## rutile-type iridium oxide, P_{O} defect, site fraction 1/16
GGA-PBEsol results
ΔE_sub: 2.41 eV